{"formula": "α-cristobalite SiO₂(101) with a single-silanol density of 4.9 × 10^14 cm⁻²", "case": "etch step (*O)3SiF + HCl(g) → (*O)2SiClF + *OH (HCl breaking the Si-O back bond), 1.63 nm² surface cell", "xc": "transition-state theory on RPBE//r2SCAN+rVV10", "remark": "r2SCAN+rVV10 missed its lab check on barriers", "log10 of the pseudo-first-order rate constant in s⁻¹ per free site, from the gas at 1 Torr and 25 °C": -23.6, "log10 of the pseudo-first-order rate constant in s⁻¹ per free site, from the gas at 1 Torr and 250 °C": -12.5, "log10 of the pseudo-first-order rate constant in s⁻¹ per free site, from the gas at 1 Torr and 600 °C": -6.5, "log10 of the surface reaction rate constant in s⁻¹ at 25 °C, from the adsorbed state": -15.9}